Simulation summary

[DFT (r2SCAN)] Ag1 Ba2 Pd4 Sn3 [No. 115]: width of hyperbolic range = 0.00 eV, mean interband ε2 from 800 to 2500 nm = 32
[DFT (r2SCAN)] Ca2 Ge3 Pd4 [No. 64]: states at the Fermi level per eV per atom of its element (Ca 3d) = 0.29, states at the Fermi level per eV per atom of its element (Pd 4d) = 0.27, states at the Fermi level per eV per atom of its element (Ge 4s) = 0.064, states at the Fermi level per eV per atom of its element (Ge 4p) = 0.52
[hybrid DFT (HSE06)] Rb6 Sc1 Se4 [No. 186]: theoretical band gap = 0.00 eV
[DFT (r2SCAN)] La4Ir4Ge3 [C2/c]: formation energy = -0.93 eV per atom
[DFT (r2SCAN)] CaLa2Pd9 [P4/mmm]: mean interband ε2 from 800 to 2500 nm = 3.9
[DFT (r2SCAN)] D03-ordered triiron aluminide: mean Bader charge (Fe) = -0.48 e, mean Bader charge (Al) = 1.45 e
[DFT (r2SCAN)] BaIn2Si2 [Cmcm]: absorption of a small sphere in water (400 to 700 nm) = 8.9 μm²/μm³, absorption of a small sphere in water (700 to 1350 nm) = 3.0 μm²/μm³
[DFT (r2SCAN)] Pd1 Zn1 Zr4 [No. 123]: unscreened plasma energy of free electrons = 3.66 eV, least unscreened plasma energy over polarisations = 3.07 eV, lowest plasmon = 15.28 eV, plasmonic quality −ε1/ε2 at 633 nm = 0.05, sunlight absorbed by an opaque piece = 40 %, daylight through a 10 nm film = 17 %
[r2SCAN+rVV10] PtVS4 [P1]: bulk over shear modulus = 1.85, longitudinal sound speed = 3.68 km/s, transverse sound speed = 2.07 km/s, mean sound speed = 2.30 km/s, Debye temperature = 256 K, minimum lattice thermal conductivity = 0.61 W/(m K)
[DFT (r2SCAN)] Nb2 Se4 V1 [No. 12]: shear modulus = 55.9 GPa, Young's modulus = 138 GPa, Poisson ratio = 0.23, density = 6.59 g/cm³, hydrostatic bulk modulus = 84.8 GPa, universal anisotropy index = 0.26
[DFT (r2SCAN)] Au1 S1 Sc2 [No. 63]: shear modulus = 44.9 GPa, Young's modulus = 118 GPa, Poisson ratio = 0.32, density = 6.90 g/cm³, hydrostatic bulk modulus = 106 GPa, universal anisotropy index = 1.5
[DFT (r2SCAN)] ZrPd5Ge [P4/mmm]: formation energy = -0.71 eV per atom
[r2SCAN+rVV10 shifted to the HSE06 gap] Ag2 Au1 P1 Se4 [No. 82]: refractive index at 589 nm (across c) = 3.79, refractive index at 589 nm (along c) = 3.98
[DFT (r2SCAN)] Hf2 In3 [No. 43]: mean Bader basin volume (Hf) = 18.1 Å³, mean Bader basin volume (In) = 24.2 Å³
[r2SCAN+U] BaFeSn2F8 [P-1]: hole mass (at 9° from a) = 34 m_e
[DFT (r2SCAN)] N4 Na2 U1 Zr1 [No. 10]: field gradient Vzz (U) = 65.4 ×10²¹ V/m², field gradient's asymmetry (U) = 0.43, field gradient Vzz (Zr) = 10.3 ×10²¹ V/m², field gradient's asymmetry (Zr) = 0.59, quadrupole coupling size (Zr) = 44.0 MHz, highest NQR line (Zr) = 12.5 MHz
[r2SCAN+U+rVV10] Cl8 Cs3 Mn2 Tl1 [No. 164]: electrons per atom (filled shells, Cs 5p) = 6.0, band centre from the valence band top (filled shells, Cs 5p) = -7.15 eV, electrons per atom (filled shells, Tl 6s) = 1.9, band centre from the valence band top (filled shells, Tl 6s) = -3.10 eV, electrons per atom (filled shells, Tl 6p) = 0.9, electrons per atom (filled shells, Mn 3d) = 5.2
[r2SCAN+rVV10] Ba1 Li1 P1 [No. 187]: distance to the next valence band = 0.42 eV
[DFT (r2SCAN)] Au2 Pt1 Sb2 Sn2 [No. 12]: field gradient Vzz (Sn) = 18.3 ×10²¹ V/m², field gradient's asymmetry (Sn) = 0.04, field gradient Vzz (Sb) = 8.54 ×10²¹ V/m², field gradient's asymmetry (Sb) = 0.15, quadrupole coupling size (Sb) = 112 MHz, highest NQR line (Sb) = 33.5 MHz
[r2SCAN+rVV10] Ac2 Cs3 Pr1 Se6 [No. 12]: electron density of states mass = 1.2 m_e, effective density of conduction states at 300 K = 3.3e+19 per cm³, distance to the next conduction band = 0.32 eV, hole mass = 1.3 m_e, hole density of states mass = 2.3 m_e, effective density of valence states at 300 K = 8.9e+19 per cm³
[DFT (r2SCAN)] BaGdCuO2(BO3) [P4bm]: volume = 12.4 Å³ per atom
[r2SCAN+rVV10] C10H19N2O4P [P21]: nearest neighbours (H–N) = 1.02 Å, nearest neighbours (C–H) = 1.09 Å, nearest neighbours (C–O) = 1.22 Å, nearest neighbours (H–P) = 1.39 Å
[r2SCAN+U+rVV10 shifted to the HSE06 gap] caesium hexachloromolybdate(IV) [No. 225]: refractive index at long wavelengths = 1.92, electronic permittivity = 3.68, refractive index at 589 nm = 1.96, onset of direct absorption at 1 per μm = 1.68 eV, theoretical onset above band gap = 0.22 eV, onset of direct absorption at 10 per μm = 3.00 eV
[r2SCAN+rVV10] Ge1 Rb3 Se3 [No. 12]: band centre from the valence band top (filled shells, Se 4p) = -1.28 eV
[DFT (r2SCAN)] S8 Ti4 V1 [No. 166]: shear modulus = 47.1 GPa, Young's modulus = 113 GPa, Poisson ratio = 0.20, density = 3.47 g/cm³, hydrostatic bulk modulus = 59.7 GPa, universal anisotropy index = 0.55
[DFT (r2SCAN)] Cu1 Pd2 Pt9 [No. 123]: plasma frequency = 5.70 eV, rms Fermi velocity = 3.61 ×10⁵ m/s, resistivity times mean free path = 6.70 ×10⁻¹⁶ Ω m², lowest plasma frequency = 5.19 eV, highest plasma frequency = 5.94 eV, resistivity times mean free path along best axis = 6.19 ×10⁻¹⁶ Ω m²
[r2SCAN+rVV10] antimony sulfide bromide [No. 62]: field gradient Vzz (Sb) = -22.3 ×10²¹ V/m², field gradient's asymmetry (Sb) = 0.16, quadrupole coupling size (Sb) = 292 MHz, highest NQR line (Sb) = 87.3 MHz, field gradient Vzz (S) = 6.18 ×10²¹ V/m², field gradient's asymmetry (S) = 0.95
[DFT (r2SCAN)] PaTi4S8 [R-3m]: nearest neighbours (Ti–S) = 2.43 Å, nearest neighbours (Pa–S) = 2.64 Å
[DFT (r2SCAN)] Y2Pt4AgGe3 [P-4m2]: interband ε2 (3 eV) = 12, interband ε2 (5 eV) = 6.9
[r2SCAN+U] Cu1 La2 O6 Pt1 [No. 14]: electrons per atom (filled shells, Pt 5d) = 7.6, band centre from the valence band top (filled shells, Pt 5d) = -3.70 eV, electrons per atom (filled shells, O 2p) = 4.9, band centre from the valence band top (filled shells, O 2p) = -2.96 eV
[r2SCAN+U+rVV10] Br4 In1 V1 [No. 12]: states at the Fermi level = 0.080 per eV per atom
[DFT (r2SCAN)] Co9 Ti2 Y1 [No. 166]: mean Bader charge (Y) = 1.62 e, mean Bader charge (Ti) = 1.35 e, mean Bader charge (Co) = -0.48 e